Simulation summary

Within r2SCAN meta-GGA, V5Pt in C2/m is found to have a magnetization M of 0.00 μB/atom.

ordered Rb0.25Li0.75Br in I-42m was studied in r2SCAN meta-GGA, where its magnetization M equals 0.00 μB/atom.

Within r2SCAN+rVV10, La2ThBe3Si3 in P6_3/mmc is found to have a magnetization M of 0.04 μB/atom.

Within r2SCAN+rVV10, PdSnSe in Pca2_1 is found to have a magnetization M of 0.00 μB/atom.

Within r2SCAN meta-GGA, KScTe2 in R-3m is found to have a magnetization M of 0.00 μB/atom.

barium aluminum niobate in P-3m1 was studied in r2SCAN meta-GGA, where its magnetization M equals 0.00 μB/atom.

CaAuH in P4/nmm was studied in HSE06 hybrid DFT, where its magnetization M equals 0.00 μB/atom.

Lu2RuCF2 in Immm was studied in r2SCAN meta-GGA, where its magnetization M equals 0.00 μB/atom.